Simulation summary

Formula; Symmetry; Case; Method; Remark; Substitution energy E_sub [eV]
Sc5SiTe5; P-1; substitutional Se impurity at the Te site (site 3 of 3), on 1 of 15 sublattice sites; HSE06; doubtful: it includes the strain energy of another functional's geometry; -0.71
CCo3CuLa; P6/mmm; substitutional Ge impurity at the C site, on 1 of 6 sublattice sites; LDA; doubtful: it includes the strain energy of another functional's geometry; 1.72
Al5Nb3; P4/mmm; substitutional Pb impurity at the Al site (next to 6 Al and 6 Nb), on 1 of 20 sublattice sites; r2SCAN; -; 2.19
AuMg3Zn2; P4/mmm; substitutional Cd impurity at the Zn site, on 1 of 8 sublattice sites; optPBE-vdW; -; 0.06
Ir5MgSc6; C2/m; substitutional Mn impurity at the Ir site (site 1 of 3), on 1 of 10 sublattice sites; r2SCAN+rVV10; -; 3.08
Ni6Si4Zr; P-6m2; substitutional Sn impurity at the Si site (6-fold site), on 1 of 12 sublattice sites; LDA; doubtful: it includes the strain energy of another functional's geometry; 1.95
epsilon-InSe; P-6m2; substitutional Ag impurity at the In site (site 1 of 2), on 1 of 16 sublattice sites; r2SCAN+D3(BJ); doubtful; 2.14
Nb3Au; Pm-3n; Ca substituting for Au, 1 in 8; PET-MAD-S 1.6 (machine-learned potential); -; 3.28
L12 AgPt3; Pm-3m; substitutional Ca impurity at the Ag site, on 1 of 8 sublattice sites; r2SCAN+SOC; -; -2.19
La4RuZn2; C2/m; substitutional Pd impurity at the Ru site, on 1 of 4 sublattice sites; PET-OMat-S (machine-learned potential); -; -0.67
RbSb2Se4; P-1; substitutional As impurity at the Se site (site 3 of 4), on 1 of 24 sublattice sites; r2SCAN; -; 1.72
Fe6CoGe; P4/mmm; Ir substituting for Co, 1 in 4; r2SCAN; -; 0.05